B2 RhMg, He interstitial defect by r2SCAN (remark: in a cell of 16 atoms) → binding energy of a single interstitial He atom -3.10 eV, effective volume of one added helium atom 9.4 Å³
NiCuAl (Cmcm), interstitial He by r2SCAN → binding energy of a single interstitial He atom -4.29 eV, effective volume of one added helium atom 10.8 Å³, change in total cell magnetisation on addition of one helium atom 0.00 μB
AlIn$_{3}$N$_{4}$ (Cm), He interstitial defect by r2SCAN → binding energy of a single interstitial He atom -1.31 eV, effective volume of one added helium atom 3.2 Å³, change in total cell magnetisation on addition of one helium atom 0.00 μB
Y$_{4}$C$_{7}$ (P2$_{1}$/c), He interstitial defect by r2SCAN → binding energy of a single interstitial He atom -1.58 eV, effective volume of one added helium atom 5.0 Å³, change in total cell magnetisation on addition of one helium atom 0.00 μB
Al$_{2}$MgSc (P4/mmm), He interstitial defect by r2SCAN → binding energy of a single interstitial He atom -2.61 eV, effective volume of one added helium atom 10.2 Å³, change in total cell magnetisation on addition of one helium atom 0.00 μB
GaNiLa$_{2}$ (P2$_{1}$/m), He interstitial defect by r2SCAN → binding energy of a single interstitial He atom -1.11 eV, effective volume of one added helium atom 8.7 Å³, change in total cell magnetisation on addition of one helium atom 0.00 μB
RhGdTe (F-43m), He interstitial defect by r2SCAN → binding energy of a single interstitial He atom -0.72 eV, effective volume of one added helium atom 2.9 Å³, change in total cell magnetisation on addition of one helium atom 0.00 μB
Ti$_{8}$C$_{3}$N$_{2}$ (C2/m), He interstitial defect by r2SCAN → binding energy of a single interstitial He atom -2.56 eV, effective volume of one added helium atom 4.7 Å³, change in total cell magnetisation on addition of one helium atom 0.00 μB